First-principles data

## CaGaAl [Pnma]
r2SCAN results
formation energy: -0.48 eV/atom

## CsTi4Cu2Bi2 [P4/mmm]
r2SCAN results
calculated band gap: 0.00 eV